Simulation summary

With LDA, we obtain for the (11-20) surface of YZrN2 (R-3m) (13.2 Å film) (remark: doubtful: it includes the strain energy of another functional's geometry) an E_surf of 2.89 J/m².
Calculations on the AuAg4In (100) surface (Cmmm) (4.1 Å thick) with r2SCAN+SOC yield an E_surf of 0.97 J/m².
Calculations on the yttrium zirconate (010) surface (C2/m) (14.1 Å thick) with HSE06 yield an E_surf of 1.27 J/m².
With SG4, we obtain for the ordered RbAuSe0.5Te0.5 (010) surface (Amm2) (10.5 Å thick) (remark: doubtful: it includes the strain energy of another functional's geometry) an E_surf of 0.13 J/m².
With MEAM (force field), we obtain for the PdNi4 (110) surface (I4/mmm) (9.0 Å thick) an E_surf of 1.86 J/m².
With HSE12s, we obtain for the (110) surface of ZnSnBi2 (I-42d) (6.9 Å film) (remark: doubtful: it includes the strain energy of another functional's geometry) an E_surf of 0.40 J/m².
Calculations on the L12 Mn3Sb (111) surface (Pm-3m) (6.5 Å thick) with LDA (remark: doubtful: it includes the strain energy of another functional's geometry) yield an E_surf of 1.16 J/m².
Calculations on the NaH3ZnO3 (100) surface (P4_2bc) (10.7 Å thick) with PET-OMAD-S (machine-learned potential) yield an E_surf of 0.49 J/m².